| Crystal | Space group | System | Theory | Remark | Result |
|---|---|---|---|---|---|
| Mg2Cd4Se3Te3 | #8 | In substitutional on Mg (next to 3 Se and 1 Te), substituted fraction x = 1/6 | mBEEF | doubtful: it includes the strain energy of another functional's geometry | energy of substitution 2.2 eV |
| PuAs | #225 | (1 1 0)-oriented surface, 12.2 Å thick | r2SCAN | - | workfunction 3.2 eV |
| In4AsNSb2 | #6 | - | N12 | - | theoretical bandgap 0.0 eV |
| CaSb2F12 | #5 | - | r²SCAN+D3(BJ) | - | volume per atom 14 Å³ per atom |
| CaYNi2As2 | #194 | Cu substitutional on Ni, substituted fraction x = 1/12 | PBEsol | - | D(E) averaged from about 0.4 eV below to about 0.4 eV above EF 0.522 states/eV per atom |
| Mn5Fe2Ni3 | #123 | (1 0 1)-oriented surface, 11.2 Å thick | PBEsol | - | mean distance to the closest neighbouring atom 2.407 Å; z_max − z_min of the slab's atomic positions 10.50 Å; closest atom–atom distance 2.287 Å |
| YCoRuGe2 | #119 | As substitutional on Ge, 25% As doping | HSE06 | - | D(E) averaged from about 0.4 eV below to about 0.4 eV above EF 0.269 states/eV per atom |
| Ruddlesden–Popper Sr3Ti2O7 | #139 | Mo substitutional on Sr (12-fold site), 8.33% Mo doping | PBEsol+DMFT | - | largest paramagnetic-state d-shell local moment at long times 3.766 μ_B; largest equal-time local magnetic moment of any d shell 3.848 μ_B |
| CoPt5 | #189 | - | PBEsol | - | c13 207.9 GPa; c33 383.2 GPa; c44 48.55 GPa; largest atomic spin magnetic moment 2.130 μ_B; Poisson's ratio (Hill) 0.374; polycrystalline longitudinal sound velocity 4.317 km/s |
| La5AgSn2 | #139 | neutral antisite La on the Sn sublattice, supercell size: 32 atoms, reference: pure elements | HSE06 | doubtful: it includes the strain energy of another functional's geometry | E_form 2.7 eV |
| FeRh2In | #225 | (1 1 0)-oriented surface, 4.4 Å thick | HSE06 | - | theoretical bandgap 0.0 eV |
| Hf5In | #189 | (10-10)-oriented surface, 9.4 Å thick | HSE06 | - | theoretical bandgap 0.0 eV |